DFT results

| crystal | symmetry | system | theory | remark | result |
|---|---|---|---|---|---|
| trigonal In2Al4As3Sb3 | P3m1 | - | r2SCAN meta-GGA | - | isotropic shear modulus μ (Hill approximation) 32.40 GPa; VRH Young's modulus 82.04 GPa; c11 106.2 GPa; c12 35.83 GPa; c13 31.04 GPa |
| orthorhombic lanthanum zinc cadmium silicide (La6Zn4CdSi) | Cmmm | - | BEEF-vdW | - | DOS within ~0.4 eV of E_F 0.940 states/eV per atom |
| NaAlGeSe4 | I-4 | - | HSEsol | - | V/N 26 A^3/atom |
| Pd3Co2 | Cmmm | spins parallel | DFT-LDA | - | highest spin magnetic moment among all atomic sites 1.859 Bohr magnetons |
| BaLaCuS2Se | Cmcm | -1.5% biaxial strain in the (100) plane | DFT (PBEsol) | - | computed minimum vertical band gap 1.394 eV |
| triclinic CdPb5S2Se4 | P1 | - | PET-MAD-S 1.6 (machine-learned potential) | - | isotropic shear modulus μ (Hill approximation) 20.89 GPa; VRH Young's modulus 53.51 GPa; ν_VRH 0.281; longitudinal sound velocity v_l (polycrystalline) 3.001 km s⁻¹; transverse wave speed c_T in a polycrystalline solid 1.657 km s⁻¹; Debye temperature Θ_D from the average sound velocity 181.4 K |
| LaFeCN | P4/nmm | at 5 GPa | DFT (PBEsol) | - | V/N 12 A^3/atom |
| Y2CoPd3 | R-3m | - | DFT (PBEsol) | - | bulk modulus B 133 GPa |
| tetragonal intermetallic MgPtPd2 | P4/mmm | - | HSE06 hybrid DFT | without LO-TO splitting | highest-frequency Γ mode without LO–TO splitting 255 cm⁻¹ |
| rhombohedral KZnN3O6 | R3 | on the lattice of KCdN3O6 | DFT (PBEsol) | doubtful: a control may not isolate what it is meant to, or may not be quite as described | bulk modulus B 15 GPa |
| tetragonal intermetallic PdZnIn4 | P4/mmm | - | DFT (PBEsol) | without LO-TO splitting | highest-frequency Γ mode without LO–TO splitting 171 cm⁻¹ |
| orthorhombic intermetallic FeAu5 | Cmmm | - | MGGAC | not the ground state | DOS within ~0.2 eV of E_F 0.415 states/eV per atom; spin polarisation in the vicinity of the Fermi level -38.41 %; highest spin magnetic moment among all atomic sites 3.319 Bohr magnetons |
| trigonal SrPbZn2O2S2 | P3m1 | +1.2% uniaxial strain along [11-20] | r2SCAN+rVV10 | - | unit-cell parameter a 3.857 Å; c 11.80 Å; density 5.653 g cm⁻³; average nearest-neighbor distance ⟨d_NN⟩ 2.147 Å; shortest O–X distance (X in the first shell) 1.903 Å; maximum first-shell bond length around oxygen 1.920 Å |
| SnZn5Se5Te | P3m1 | - | optB88-vdW | - | V/N 26 A^3/atom |
| trigonal titanium vanadium aluminum nitride (Ti3VAl2N2) | P-3m1 | P-3m1 order with 17% unlike pairs | r2SCAN meta-GGA | - | V/N 13 A^3/atom |
| rhombohedral Ca6W2N6O | R-3 | at 3 GPa | r2SCAN meta-GGA | - | optical absorption threshold at 10 per micron 1.988 eV; power reflection coefficient at 589 nm 26.37 %; refractive index at 589 nm 2.961; extinction coefficient k at 589 nm 0.630; refractive index at 193 nm 1.877; extinction coefficient k at 193 nm 1.449 |